Simulation summary

tetragonal Cs<sub>2</sub>ZnCl<sub>4</sub> (I4/mmm)
functional: PBEsol
hole eff. mass (directional harmonic avg.): 1.061 mₑ
G<sub>Hill</sub>: 8.13 GPa
Hill Young's modulus E<sub>H</sub>: 21.37 GPa
elastic modulus C<sub>11</sub>: 33.72 GPa
elastic modulus C<sub>12</sub>: 9.74 GPa

Sr2Hf3S8 (C2/m)
functional: r2SCAN
remark: doubtful
hole eff. mass (directional harmonic avg.): 1.754 mₑ

hexagonal ScTeH (P-6m2)
functional: r2SCAN
hole eff. mass (directional harmonic avg.): 0.135 mₑ

monoclinic KNaC<sub>2</sub>N<sub>2</sub> (C2/c)
functional: vdW-DF3-opt1
remark: doubtful
hole eff. mass (directional harmonic avg.): 3.496 mₑ

rhombohedral CaLaAsTe (R3m)
functional: PBEsol
hole eff. mass (directional harmonic avg.): 0.464 mₑ
G<sub>Hill</sub>: 30.99 GPa
Hill Young's modulus E<sub>H</sub>: 77.53 GPa
elastic modulus C<sub>11</sub>: 94.54 GPa
elastic modulus C<sub>12</sub>: 28.40 GPa

monoclinic Cu<sub>2</sub>Al<sub>2</sub>S<sub>3</sub>O (Pm)
functional: PBEsol
remark: doubtful
hole eff. mass (directional harmonic avg.): 0.811 mₑ

monoclinic Ga<sub>2</sub>AlInAs<sub>3</sub>Sb (Cm)
functional: HSE06
hole eff. mass (directional harmonic avg.): 0.134 mₑ
Ga<sub>2</sub>Al<sub>2</sub>As<sub>3</sub>Sb–Ga<sub>2</sub>In<sub>2</sub>As<sub>3</sub>Sb mixing energy (Fmm2 endmembers as reference): -0.981 meV/atom

tetragonal LiBa<sub>4</sub>AgC<sub>2</sub>O<sub>10</sub> (I-42m)
functional: r²SCAN+D3(BJ)
remark: doubtful
hole eff. mass (directional harmonic avg.): 1.985 mₑ

monoclinic Cs<sub>3</sub>Rb<sub>5</sub>Se<sub>4</sub> (Pm)
functional: LDA
hole eff. mass (directional harmonic avg.): 1.693 mₑ

ScAgSSe (R3m)
functional: GAM
hole eff. mass (directional harmonic avg.): 0.442 mₑ

orthorhombic OsP<sub>4</sub> (C222<sub>1</sub>)
functional: PBEsol
hole eff. mass (directional harmonic avg.): 0.338 mₑ
G<sub>Hill</sub>: 117.0 GPa
Hill Young's modulus E<sub>H</sub>: 287.0 GPa
VRH Poisson's ratio: 0.227
polycrystalline P-wave velocity: 6.992 km/s

trigonal Ca<sub>2</sub>MgS<sub>3</sub> (P-3m1)
functional: LDA
hole eff. mass (directional harmonic avg.): 0.475 mₑ

K2Li4PSb (Pmm2)
functional: r2SCAN
hole eff. mass (directional harmonic avg.): 0.426 mₑ

tetragonal CdBeSSe (P-4m2)
functional: rev-vdW-DF2
hole eff. mass (directional harmonic avg.): 0.363 mₑ

rhombohedral Bi<sub>3</sub>SbSe<sub>2</sub>Te<sub>4</sub> (R3m)
functional: r²SCAN+D3(BJ)-ATM
hole eff. mass (directional harmonic avg.): 0.285 mₑ

CaHg2Zn2S5 (R3m)
functional: PBEsol
hole eff. mass (directional harmonic avg.): 0.306 mₑ